First-principles data

beta-Ga2O3, gallium-site yttrium, neutral defects on octahedrally coordinated Ga sites at 1×10²⁰ cm⁻³, orientation-averaged by HSE06 (partly with r²SCAN force constants) + T-matrix and Boltzmann transport (remark: the same calculation in r2SCAN missed its lab check) → lattice thermal conductivity at 200 K 21.6 W/(m K), lattice thermal conductivity at 400 K 10.4 W/(m K), lattice thermal conductivity at 600 K 6.99 W/(m K)
zincite (ZnO), zinc-site molybdenum, charge state +4, free-carrier scattering neglected, defect concentration 1 × 10²⁰ cm⁻³, directionally averaged by HSE06 (partly with r²SCAN force constants) + T-matrix and Boltzmann transport (remark: the same calculation in r2SCAN missed its lab check on dopants that give free carriers; the defect's scattering is probably a little low; the change in the bonds probably reaches beyond the atoms calculated; rough, as an atom is too loosely held to be harmonic) → lattice thermal conductivity at 200 K 24.8 W/(m K), lattice thermal conductivity at 400 K 15.2 W/(m K), lattice thermal conductivity at 600 K 11.1 W/(m K)
α-Ge, carbon on a lattice site, 1 × 10²⁰ neutral defects per cubic centimeter by PBEsol (partly with r²SCAN force constants) + T-matrix and Boltzmann transport (remark: the same calculation in r2SCAN missed its lab check; the host's gap nearly or wholly closes in this functional; sensitive to a small gap between the defect's levels) → lattice thermal conductivity at 200 K 60.7 W/(m K), lattice thermal conductivity at 400 K 30.3 W/(m K), lattice thermal conductivity at 600 K 19.8 W/(m K)
ZnInGaO4 [R3m], indium-site gold, ordered cell, q = +2, no phonon-electron scattering, n_def = 1e20 cm⁻³, isotropic average by PBEsol (partly with r²SCAN force constants) + T-matrix and Boltzmann transport (remark: the same calculation in r2SCAN missed its lab check on dopants that give free carriers; the defect's scattering is probably a little low; the change in the bonds probably reaches beyond the atoms calculated; the real, disordered material conducts heat much less well) → lattice thermal conductivity at 200 K 31.5 W/(m K), lattice thermal conductivity at 400 K 14.2 W/(m K), lattice thermal conductivity at 600 K 9.20 W/(m K)
c-In2O3, indium-site aluminum, In position of site symmetry S6, defect charge +2, defect density 1E20/cm³, electron-phonon scattering not included by r²SCAN + T-matrix and Boltzmann transport (remark: this method missed its lab check on dopants that give free carriers; the defect's scattering is probably a little low) → lattice thermal conductivity at 200 K 14.4 W/(m K), lattice thermal conductivity at 400 K 7.62 W/(m K), lattice thermal conductivity at 600 K 5.43 W/(m K)
zinc-blende GeSi, germanium-site manganese, ordered structure, neutral charge state, 3 unpaired electrons, defect concentration 1×10²⁰ cm⁻³ by HSE06 (partly with r²SCAN force constants) + T-matrix and Boltzmann transport (remark: the same calculation in r2SCAN missed its lab check; leaves out scattering by the defect's spin or reorientation; rough, as its electronic state depends on the k-points; the real, disordered material conducts heat much less well) → lattice thermal conductivity at 200 K 40.8 W/(m K), lattice thermal conductivity at 400 K 26.7 W/(m K), lattice thermal conductivity at 600 K 21.1 W/(m K)
3C-SiC [F-43m], Zn on Si's site, charge -2, no free-carrier scattering, 1e20 defects/cm³ by PBEsol (partly with r²SCAN force constants) + T-matrix and Boltzmann transport (remark: the same calculation in r2SCAN missed its lab check on dopants that give free carriers; the defect's scattering is probably a little low; may not be converged in the phonon mesh) → lattice thermal conductivity at 200 K 333 W/(m K), lattice thermal conductivity at 400 K 170 W/(m K), lattice thermal conductivity at 600 K 119 W/(m K)
zinc-blende BP [F-43m], vacancy on P's site, charge +1, no free-carrier scattering, 1e20 defects/cm³ by r²SCAN + T-matrix and Boltzmann transport (remark: this method missed its lab check on dopants that give free carriers; a lower structure may have been missed; this charge state may not be the stable one) → lattice thermal conductivity at 200 K 230 W/(m K), lattice thermal conductivity at 400 K 116 W/(m K), lattice thermal conductivity at 600 K 85.7 W/(m K)
c-BN, nitrogen-site chlorine, q = +2, defect density 1×10²⁰ cm⁻³, without phonon-carrier scattering by r²SCAN + T-matrix and Boltzmann transport (remark: this method missed its lab check on dopants that give free carriers; the defect's scattering is probably a little low) → lattice thermal conductivity at 200 K 874 W/(m K), lattice thermal conductivity at 400 K 334 W/(m K), lattice thermal conductivity at 600 K 261 W/(m K)
monoclinic ZrO2 [P21/c], B on Zr's site, charge -1, B relaxed off the site, like an interstitial beside a vacancy, no free-carrier scattering, 1e20 defects/cm³, averaged over directions by PBEsol (partly with r²SCAN force constants) + T-matrix and Boltzmann transport (remark: the same calculation in r2SCAN missed its lab check on dopants that give free carriers; the defect's scattering is probably a little low; the host's anharmonic force constants fit less well than usual) → lattice thermal conductivity at 200 K 11.8 W/(m K), lattice thermal conductivity at 400 K 6.62 W/(m K), lattice thermal conductivity at 600 K 4.83 W/(m K)
wurtzite AlN [P63mc], B on Al's site, neutral, 1e20 defects/cm³, averaged over directions by r²SCAN + T-matrix and Boltzmann transport (remark: this method missed its lab check) → lattice thermal conductivity at 200 K 477 W/(m K), lattice thermal conductivity at 400 K 180 W/(m K), lattice thermal conductivity at 600 K 114 W/(m K)
diamond (C), manganese at an interstitial site, q = +1, defect density 1×10²⁰ cm⁻³, without phonon-carrier scattering by HSE06 (partly with r²SCAN force constants) + T-matrix and Boltzmann transport (remark: the same calculation in r2SCAN missed its lab check on dopants that give free carriers; from a small supercell, whose images affect the defect strongly) → lattice thermal conductivity at 200 K 542 W/(m K), lattice thermal conductivity at 400 K 323 W/(m K), lattice thermal conductivity at 600 K 308 W/(m K)
zinc-blende AlAs, vacancy on As's site, q = +3, defect density 1×10²⁰ cm⁻³, without phonon-carrier scattering by r²SCAN + T-matrix and Boltzmann transport (remark: this method missed its lab check on dopants that give free carriers; the defect's scattering is probably a little low; a lower structure may have been missed; this charge state may not be the stable one) → lattice thermal conductivity at 200 K 28.7 W/(m K), lattice thermal conductivity at 400 K 18.5 W/(m K), lattice thermal conductivity at 600 K 14.4 W/(m K)
diamond cubic Si [Fd-3m], germanium on a lattice site, 1 × 10²⁰ neutral defects per cubic centimeter by PBEsol (partly with r²SCAN force constants) + T-matrix and Boltzmann transport (remark: the same calculation in r2SCAN missed its lab check) → lattice thermal conductivity at 200 K 132 W/(m K), lattice thermal conductivity at 400 K 63.5 W/(m K), lattice thermal conductivity at 600 K 42.2 W/(m K)
zinc-blende InP [F-43m], phosphorus-site tin, q = -1, defect density 1×10²⁰ cm⁻³, without phonon-carrier scattering by HSE06 (partly with r²SCAN force constants) + T-matrix and Boltzmann transport (remark: the same calculation in r2SCAN missed its lab check on dopants that give free carriers; the defect's scattering is probably a little low) → lattice thermal conductivity at 200 K 40.1 W/(m K), lattice thermal conductivity at 400 K 22.0 W/(m K), lattice thermal conductivity at 600 K 15.2 W/(m K)
zinc-blende GaAs [F-43m], gallium-site bismuth, 1 × 10²⁰ neutral defects per cubic centimeter by PBEsol (partly with r²SCAN force constants) + T-matrix and Boltzmann transport (remark: the same calculation in r2SCAN missed its lab check; from a small supercell, whose images affect the defect strongly) → lattice thermal conductivity at 200 K 22.3 W/(m K), lattice thermal conductivity at 400 K 13.1 W/(m K), lattice thermal conductivity at 600 K 9.36 W/(m K)